DFT results

formula & symmetry & functional & E$_f$ [eV atom⁻¹] \\
\hline
EuNbO$_3$ & Pm$\bar{3}$m & r²SCAN & -3.05 \\
Cu$_2$Mg$_2$P$_4$Sr$_3$ & P$\bar{3}$m1 & GGA-PBE & -0.90 \\
BiNbS2 & R3m & r²SCAN & -0.92 \\
Al$_7$Ga$_2$V$_3$ & Fmmm & r²SCAN & -0.30 \\
BaCd$_2$Li$_3$P$_3$ & R3m & r²SCAN+rVV10 & -0.74 \\
Cs2ZrSeCl4 & Immm & r²SCAN & -2.14 \\
Cu$_6$Sb & P4/mmm & r²SCAN & 0.09 \\
AgHg2GaTe4 & Pmn21 & HSE06+D3 & -0.25 \\
LiSc & Pm-3m & r²SCAN+rVV10 & 0.25 \\
Cu$_8$Mg$_{11}$Sb$_6$Sn$_5$ & C2 & r²SCAN & -0.24 \\
As$_4$CdSi$_2$Zn & I$\bar{4}$ & HSE & -0.22 \\
AsCuSe & Pnma & r²SCAN & -0.17 \\
AsGaK & P4/nmm & r²SCAN & -0.43 \\
Cs$_2$O$_3$RbSb & P2$_1$3 & r²SCAN & -1.64 \\
AsCd$_2$I$_3$Li$_2$ & P$\bar{4}$m2 & r²SCAN+rVV10 & -0.85 \\
(HF)(ClF) & Cmc21 & r²SCAN+D4 & -1.02 \\